{"compound": "Y2Fe2B2C", "space_group": "C2/m", "method": "r²SCAN", "magnetic moment per atom [μB per atom]": 0.00}
{"compound": "barium calcium fluoride (Ba2CaF6)", "space_group": "Immm", "method": "r²SCAN", "magnetic moment per atom [μB per atom]": 0.00}